Simulation summary

crystal & space group & case & method & remark & result \\
\hline
Al2 In2 N5 Sc1 & Imm2, #44 & - & LDA & - & calculated widest band gap in the vicinity of the Fermi level 1.608 eV; calculated electronic gap between occupied and empty levels 1.608 eV \\
Mo2 Se8 Ti1 W1 & Cm, #8 & N atom occupying a Se lattice site (N$_{Se}$) (site 4 of 8), site fraction 1/16 & HSEsol & doubtful: the cells may differ in a second way, such as a distortion that only some of them made, so their differences needn't come from the stated change & D(E) averaged from about 0.4 eV below to about 0.4 eV above E$_F$ 0.180 states/eV per atom \\
B2 TiZn & Pm$\bar{3}$m, #221 & neutral antisite Ti on the Zn sublattice (Ti$_{Zn}$), simulation box of 32 atoms & r²SCAN & doubtful: the moment doesn't fit the electron count, so bands are partly filled on this k-mesh & net spin magnetisation per cell 2.673 μB; largest local spin magnetic moment μ$_{spin}$ 1.257 μB \\
TaMn2Ge & P4/mmm & - & SevenNet-0 (machine-learned potential) & doubtful: it relaxed to a cell whose proportions differ from the given one's by over 8% & elastic stiffness constant C$_{44}$ 89.86 GPa; ν$_H$ 0.390 \\
Cd1 Mg2 Se5 Zn2 & I$\bar{4}$m2, #119 & - & HSE & - & enthalpy of formation -1.06 eV per atom \\
Cd1 Pb4 Te5 & C2/m, #12 & Sn atom occupying a Pb lattice site (Sn$_{Pb}$) (site 2 of 2), site fraction 1/12 & r²SCAN & - & substitution energy 0.51 eV \\
C6 Nb1 Ta3 V2 & P3m1, #156 & - & mBEEF & - & D(E) averaged from about 0.4 eV below to about 0.4 eV above E$_F$ 0.397 states/eV per atom \\
Nb2 O6 Sr1 Ti2 & P4/mmm, #123 & neutral vacancy on the Ti sublattice (V$_{Ti}$), simulation box of 44 atoms & GGA-PBEsol & - & calculated electronic gap between occupied and empty levels 0.000 eV \\
In2 Te5 & Cmc2$_1$, #36 & - & rev-vdW-DF2 & - & conduction-band effective mass 0.23 m₀ \\
Ti2VMoC4 & R3m & (11-20) surface, 6.0 Å film & r²SCAN & - & D(E) averaged from about 0.2 eV below to about 0.2 eV above E$_F$ 0.479 states/eV per atom \\
Ca1 S2 Y1 & C2/m, #12 & - & r²SCAN & - & D(E) averaged from about 0.4 eV below to about 0.4 eV above E$_F$ 0.341 states/eV per atom; modulus of rigidity (Hill average) 52.66 GPa; Hill Young's modulus E$_H$ 129.2 GPa; ν$_H$ 0.226; isotropic aggregate V$_P$ 6.372 km/s; transverse wave speed c$_T$ in a polycrystalline solid 3.790 km/s \\
(110)-oriented Ag5 Ca1 La4 surface & P4/mmm, #123 & slab thickness = 10.5 Å & r²SCAN & - & γ$_{surf}$ 0.78 J m⁻² \\
Ti2NbSi2 & P4/mbm & neutral Nb vacancy, 30-atom cell, from the pure elements & GGA-PBEsol & - & formation energy E$_f$ 3.66 eV \\
Ag2In2GeSe6 & Cc & Bi substituting for Ge, 1 in 4 & LDA & doubtful: it includes the strain energy of another functional's geometry & substitution energy 1.82 eV \\
(10$\bar{1}$0)-oriented Co1 Rh1 surface & P$\bar{3}$m1, #164 & slab thickness = 9.0 Å & LDA & - & calculated VBM–CBM gap 0.00 eV \\
Cu2 Ge3 Sr3 & Cmcm, #63 & neutral Ge interstitial (Ge$_{i}$), 32-atom cell, μ$_i$ = μ$_i$(pure element) & HSE & doubtful: it includes the strain energy of another functional's geometry & formation energy E$_f$ 0.29 eV \\
As1 P3 Si2 Zn2 & C2, #5 & Te atom occupying an As lattice site (Te$_{As}$), site fraction 1/4 & HSE & - & calculated widest band gap in the vicinity of the Fermi level 1.511 eV; calculated electronic gap between occupied and empty levels 0.000 eV \\
Hf1 Pt1 Si1 & Pnma, #62 & Cu atom occupying a Si lattice site (Cu$_{Si}$), site fraction 1/8 & r²SCAN & - & substitution energy 1.75 eV \\
L12 FePt3 & Pm-3m & Pb substituting for Pt, 1 in 24 & PET-OMat-S (machine-learned potential) & not the ground state & substitution energy 1.22 eV \\
(010)-oriented Co1 Ni5 Pt6 surface & Cmmm, #65 & slab thickness = 11.4 Å & PET-OMat-S (machine-learned potential) & - & γ$_{surf}$ 2.10 J m⁻² \\
Ca1 Sc1 Zn4 & F$\bar{4}$3m, #216 & Al atom occupying a Zn lattice site (Al$_{Zn}$), site fraction 1/16 & SevenNet-l3i5 (machine-learned potential) & - & substitution energy -0.36 eV \\
Ag3 In1 Se4 Ti1 & P$\bar{4}$3m, #215 & - & GGA-PBEsol & - & V/N 27.0 A^3/atom \\
Ge1 K2 Mg1 Se4 & - & (100)-oriented film, ~12 Å thick, indexed on the ordered crystal's axes, outermost Se replaced by S & HSE & - & ionization energy 6.39 eV \\
(010)-oriented Mg1 Se2 Zn1 surface & Pna2$_1$, #33 & slab thickness = 8.2 Å & HSE & - & electron affinity (EA) 3.23 eV \\